DFT results

1. As2 Li1 Sn2 (R-3m, rhombohedral): RPBE energy of formation -0.21 eV/atom